Within LAK + a wind-force scattering model, the jump of one host Al atom into a neighboring Al vacancy in Cu3Al (space group Pmmn) (3.63 Å jump with fractional vector -0.5, -0.5, -0.33, with the a axis shorter than b) (remark: the same calculation in r2SCAN missed its lab check) is found to have an electron-wind coefficient K, the wind's effective charge times the resistivity (negative if pushed along the electron flow) (current along the jump) of -102 μΩ cm.
The jump of one solute Cu atom into a neighboring Ru vacancy in Ru (space group P63/mmc) (2.64 Å jump with fractional vector 0.33, 0.67, 0.5) was studied in RPBE + a wind-force scattering model (remark: the same calculation in r2SCAN missed its lab check; the calculated sign isn't robust; its sign is often wrong in transition metals), where its electron-wind coefficient K, the wind's effective charge times the resistivity (negative if pushed along the electron flow) (current along the jump) equals 20 μΩ cm.
A single Si self-diffusion hop by the vacancy mechanism in RhSi (space group P2_13) (2.9 Å hop along (0.18, 0.32, 0.5) in fractional coordinates) was studied in r²SCAN + a wind-force scattering model (remark: this method missed its lab check; the scattering model may not suit this case; may be far off, as the crystal has few carriers; its sign is often wrong in transition metals), where its electron-wind coefficient K, the wind's effective charge times the resistivity (negative if pushed along the electron flow) (current along the jump) equals 69 μΩ cm.
A single Si self-diffusion hop by the vacancy mechanism in CaSi (space group Cmcm) (3.9 Å hop along (0, 0, -1) in fractional coordinates) was studied in RPBE + a wind-force scattering model (remark: the same calculation in r2SCAN missed its lab check), where its electron-wind coefficient K, the wind's effective charge times the resistivity (negative if pushed along the electron flow) (current along the jump) equals -364 μΩ cm.